DFT results

The carbon–fluorine complex (C_O–Fᵢ) in low quartz (SiO₂) (charge 0, spin 1/2, about C1 symmetry, nucleus: O with 2 Si at 1.61 to 1.62 Å, 2.79 Å from the atom with the most spin) was studied in DD-PBE0 on HSE06 geometries, where its isotropic hyperfine parameter a for ¹⁷O equals -5.07 MHz, its ¹⁷O anisotropic hfi parameter (A∥ − a)/2 equals -2.80 MHz, its CQ(¹⁷O) equals -5.43 MHz and its ∫(ρ↑ − ρ↓) dV over the atom's Voronoi cell equals 0.016 electrons.